First-principles data

carbon at the Σ9 (221)[1-10] symmetric tilt grain boundary in bcc molybdenum, solute concentration at the boundary of 1 atom/0.89 nm² / r²SCAN (remark: not checked against measurements) / free-surface segregation energy from an interstitial site in bulk Mo (negative if bound) (solute left where the cleavage finds it): -1.62 eV